First-principles data

[HSE12] orthorhombic WP2: near-Fermi-level density of states (DOS, window half-width ≈ 0.4 eV) = 0.110 states/eV per atom
[optB88-vdW] PtSi2 (Pnnm, orthorhombic): near-Fermi-level density of states (DOS, window half-width ≈ 0.4 eV) = 0.330 states/eV per atom
[DFT-HSE06] CaAu2In (Fm-3m, cubic), Au_In^0 center, 32 atoms/cell: near-Fermi-level density of states (DOS, window half-width ≈ 0.4 eV) = 0.309 states/eV per atom
[WC] Co2Ga2Sn (P-3m1): near-Fermi-level density of states (DOS, window half-width ≈ 0.4 eV) = 0.742 states/eV per atom